Calculated properties

Formula & Space group & System & Method & Surface energy σ [J/m2] \\
\hline
MnGaGe & #129 & (100) slab, terminated by MnGaGe over MnGaGe & r²SCAN & 1.04 \\
L12 NiPt3 & Pm-3m & (110) surface, ending in half a plane of NiPt over 2 Pt & r²SCAN & 2.05 \\
MgZn3S4 & #121 & (102) slab, terminated by MgZn3S4 over MgZn3S4 & r²SCAN & 0.57 \\
C4H4BrCsN2O3 & #14 & (111) slab, terminated by H over OHBr & r²SCAN+rVV10 & 0.21 \\
La3Ga4Al2 & #12 & (20-1) slab, terminated by Ga over La & r²SCAN & 1.29 \\
CaPd2As2 & I4/mmm & (001) surface, ending in half a plane of Ca over As & r²SCAN & 0.91 \\
MnAu2 & #139 & (001) slab, terminated by Au over Mn & r²SCAN & 1.36 \\
Ba2Pd2Ga3 & C2/m & (001) surface, ending in Ga over Ba & r²SCAN & 0.66 \\
lithium orthothiophosphate & #31 & (110) slab, terminated by Li over S, Li and S & r²SCAN & 0.25 \\
MgNbF6 & #12 & (100) slab, terminated by a half layer of F over 2 F and MgNb & r²SCAN & 0.32 \\
SrMg2Ag & Cmcm & (100) surface, ending in SrMg2Ag over SrMg2Ag & r²SCAN & 0.74 \\
Nd3Si2S8Br & #15 & (001) slab, terminated by Si over S & r²SCAN & 0.58 \\
pentamagnesium digallide & #72 & (021) slab, terminated by Mg over Mg and MgGa2 & r²SCAN & 0.83 \\
orthorhombic calcium zirconium oxide & - & (100) slab, terminated by 2 O over CaO & r²SCAN & 1.40 \\
ZnInCrS4 & #74 & (121) slab, terminated by a half layer of S over a half layer of Cr, a half layer of S and S & r²SCAN & 0.62 \\
TiCuSn & #186 & (10-10) slab, terminated by CuSn over 2 Ti & r²SCAN & 1.43 \\